Computed values

PBEsol+U+SOC predicts that the Gd_{In} defect in InTi₂N MAX phase (substitution level 1/8) has a density of states within about 0.4 eV of the Fermi level of 0.617 states/eV per atom, a net spin moment of the cell of 8.602 μB, a largest spin moment on one atom of 7.034 μB and a largest orbital moment on one atom, in size of 0.010 μB. HISS gives an isolated sheet of CoMnO₄ (space group C2/m) (1L) a net moment of 0.67 μB per atom. BEEF-vdW gives the (110) face of GaMn₂Mo (space group Fm3̄m) (6.2 Å slab) (remark: doubtful) a density of states within about 0.2 eV of the Fermi level of 1.056 states/eV per atom, a spin polarisation near the Fermi level of -17.74 % and a largest spin moment on one atom of 3.384 μB. PBEsol predicts that the (101) face of Ag₄LaMg₅ (space group P4/mmm) (9.7 Å slab) has a work function of 3.65 eV. r2SCAN predicts that the Sb_{Pd} defect in PdTiGe (space group P6̄2m) (substitution level 1/9) has a substitution energy of 2.83 eV. r2SCAN predicts that the neutral V_{Si} defect in Sn₃Rh₉Y₃Si₂ (space group P6̄2m) (34-site supercell) has a mean outward shift of the defect site's first shell of neighbours of 0.042 Å and a largest shift of a host atom of 0.235 Å. r2SCAN predicts that CrNi₁₂Ge₅ (space group P6̄2m) (intermediate defect pair) has a lattice constant a of 6.916 Å, a lattice constant c of 10.03 Å and a shortest distance between the two Cr atoms of 3.993 Å. HSE06 predicts that the (110) face of LaMg₅Ba₄ (space group P4/mmm) (11.8 Å slab) (remark: doubtful: it includes the strain energy of another functional's geometry) has a surface energy of 0.46 J/m². BEEF-vdW gives the neutral Mgᵢ defect in Sn₃Rh₂RuMg₃ (space group P6̄2m) (27-site supercell) a density of states within about 0.4 eV of the Fermi level of 0.448 states/eV per atom. MACE-MPA-0 (machine-learned potential) predicts that the Mn_{Os} defect in α-osmium tetraphosphide (space group P2₁/c) (substitution level 1/6) has a substitution energy of 0.66 eV. HSE06 predicts that the (110) face of SnTi₂Ca₂O₈ (space group C2/m) (10.5 Å slab) has an electron affinity of 2.41 eV. HSE06 gives HgBe₃Te₃S (space group R3m) a volume of 23.1 Å³ per atom. PBEsol gives the (110) surface of Ta2WAl (space group P4/mmm) (9.4 Å film) a density of states within about 0.2 eV of the Fermi level of 0.751 states/eV per atom. r2SCAN+rVV10 predicts that CoSeBr (space group C2/m) has a lattice constant a of 13.17 Å, a lattice constant b of 3.434 Å, a lattice constant c of 6.151 Å, a density of 5.832 g/cm³, a mean distance to the nearest neighbour of 2.371 Å and a mean distance from Br to its 3 nearest neighbours of 2.486 Å. vdW-DF2 predicts that the Sb_{Se} defect (next to 2 Mo and 1 W) in a sheet of MoWS₂Se₂ (substitution level 1/12) (remark: doubtful) has a work function of 6.18 eV. r2SCAN gives the (100) face of AgMgSr₆ (space group I4/mmm) (8.6 Å slab) a work function of 2.65 eV. HSE06 predicts that a neutral Si vacancy (site 2 of 3) in a sheet of SiAs (36-atom cell) has an ionization potential of 5.47 eV. vdW-DF2 gives the Ir_{Co} defect in zinc cobaltite (space group I4₁/amd) (substitution level 1/8) (remark: doubtful: it includes the strain energy of another functional's geometry) a substitution energy of 1.65 eV. r2SCAN gives the (112̄0) face of ordered In₀.₇₅Ga₀.₂₅As (space group P3m1) (4.2 Å slab) an ionization potential of 5.62 eV. rVV10+SOC predicts that a sheet of NdBr3 (space group Cmcm) (2 layers) has an ionization potential of 6.65 eV. r2SCAN gives Zn₂Hg₄Se₃Te₂S (space group Cm) a mean distance from Te to its 4 nearest neighbours of 2.775 Å and a mean distance from S to its 4 nearest neighbours of 2.542 Å. PBEsol gives GaAlPt₁₂Hf₂ (space group I4/mmm) a density of states within about 0.4 eV of the Fermi level of 0.474 states/eV per atom, a shear modulus (Hill average) of 97.35 GPa, a Young's modulus (Hill average) of 258.7 GPa, a highest zone-centre vibration of the computed cell of 230.8 cm⁻¹, an energy of mixing from HfPt6Ga and HfPt6Al in the P4/mmm structure of 0.592 meV/atom and a Poisson's ratio (Hill average) of 0.329. PBEsol gives the (11-20) surface of RuTlTeO6 (space group P312) (10.5 Å film) an electron affinity of 5.72 eV. HSE06 predicts that the (101̄0) face of Bi₂La₃Se (space group P3̄m1) (15.7 Å slab) has a work function of 3.01 eV. PBEsol+DMFT gives RhRuZrHf (space group F4̄3m) a largest lasting moment of a d shell in the paramagnet of 0.111 μB and a largest instantaneous moment of a d shell of 1.475 μB. HSE06 predicts that a sheet of HfZrPtSe6 (space group Cm) (1 layer) has an ionization potential of 5.83 eV. r2SCAN gives CoZrMg (space group Cmcm) a lattice constant a of 3.163 Å, a lattice constant b of 17.37 Å, a lattice constant c of 4.014 Å, a density of 5.254 g/cm³, a mean distance to the nearest neighbour of 2.600 Å and a shortest distance between two atoms of 2.600 Å. r2SCAN predicts that the La_{Sr} defect in AgPdSrSi₂ (space group I4̄m2) (substitution level 1/5) has a substitution energy of -1.00 eV. r2SCAN gives the (100) face of BiMnS₂Br (space group C2/m) (6.2 Å slab) (remark: not the ground state) a surface energy of 0.44 J/m². r2SCAN predicts that Fe5Co4 (space group I4/mmm) (remark: without LO-TO splitting) has a top optical phonon of 320 cm⁻¹. LDA predicts that VNb₂Se₄ (space group C2/m) (remark: not the ground state) has a density of states within about 0.2 eV of the Fermi level of 0.440 states/eV per atom, a spin polarisation near the Fermi level of 42.62 % and a largest spin moment on one atom of 2.049 μB. BEEF-vdW gives the (112̄0) face of Ni₂La₂GeSi (space group P6̄m2) (8.1 Å slab) a density of states within about 0.2 eV of the Fermi level of 1.141 states/eV per atom.